{"formula": "LaGdO2Cl2", "sg": "P4mm", "xc": "DFT-r2SCAN", "m_e* [m0]": 42.00}